Computed values

Task: estimate the HISS result for Nb₂IrCo₅ [Amm2].
Answer: calculated band gap 0.00 eV

Task: estimate the DFT (PBEsol) result for NbCu₂ [I4/mmm].
Answer: elastic constant C33 218.3 GPa, elastic constant C44 113.1 GPa, Poisson's ratio (Hill average) 0.341, longitudinal speed of sound in a polycrystal 5.320 km/s, transverse speed of sound in a polycrystal 2.613 km/s and elastic Debye temperature 367.3 K

Task: estimate the DFT (PBEsol) result for W₃Mo₅ [P4mm].
Answer: resistivity at 300 K 6.2 μΩ cm

Task: estimate the DFT (r2SCAN) result for BiSb₃O₆ [Pc].
Answer: density 6.415 g/cm³, mean distance to the nearest neighbour 2.008 Å, lattice constant a 5.052 Å, lattice constant b 5.470 Å, lattice constant c 13.52 Å and β of the conventional cell 111.8 °

Q: What does DFT (LDA) give for CsRb₂I₃ [P3̄m1]?
A: The calculated band gap is 3.89 eV.

Q: What does DFT (r2SCAN) give for Sr5MgSe5S [Cm]?
A: The mean distance from S to its 6 nearest neighbours is 3.008 Å and the mean distance from Se to its 6 nearest neighbours is 3.074 Å.

Q: What does SevenNet-0 (machine-learned potential) give for Nb₂AgC [R3̄m]?
A: The energy of formation is -0.34 eV per atom.

Task: estimate the DFT (PBEsol) result for Zr₄SiGe [Imma].
Answer: elastic Debye temperature 371.2 K

Q: What does DFT (r2SCAN) give for Ca₂AuZn₃ [R3̄m]?
A: The density is 6.633 g/cm³, the mean distance to the nearest neighbour is 2.893 Å, the lattice constant a is 5.448 Å, the lattice constant c is 13.83 Å and the mean distance from the Au site to its 6 nearest neighbours is 2.790 Å.

Task: estimate the LDA (VWN) result for NiAg5 [Cmmm] (+1.5% biaxial strain in the (001) plane, other dimensions held).
Answer: density of states within about 0.2 eV of the Fermi level 0.400 states/eV per atom

Q: What does evGW0@r²SCAN give for strontium pyrotantalate (Sr₂Ta₂O₇) [Cmcm] (sheared by +3.38% between the [100] and [001] axes)?
A: The calculated band gap is 4.99 eV.
As measured, unstrained Sr2Ta2O7 (Cmcm) has a band gap of 4.6 eV (powder).

Task: estimate the hybrid DFT (HSE06) result for BeCdSSe [R3m].
Answer: volume 21.0 Å³ per atom

Q: What does DFT (PBEsol) give for NbTa2C2 [R-3m]?
A: The volume is 12.6 Å³ per atom.

Task: estimate the MS2 result for copper nitride (Cu₃N) [Pm3̄m] (+0.8% isotropic strain within the (110) plane).
Answer: energy relative to the unstrained cell 0.739 meV/atom and mean in-plane stress, positive in tension 1.438 GPa

Q: What does r²SCAN+D3(BJ)-ATM give for AlB2-type scandium diboride?
A: The density of states within about 0.4 eV of the Fermi level is 0.271 states/eV per atom, the Drude plasma energy (mean over directions) is 5.597 eV, the Drude plasma energy (in the basal plane) is 5.729 eV, the Drude plasma energy (along c) is 5.324 eV, the resistivity times mean free path, ρλ (mean over directions) is 10.55 10⁻¹⁶ Ω m² and the resistivity times mean free path, ρλ (in the basal plane) is 9.911 10⁻¹⁶ Ω m².

Q: What does hybrid DFT (HSE06) give for MoCu₂ [P6/mmm]?
A: The volume is 12.9 Å³ per atom.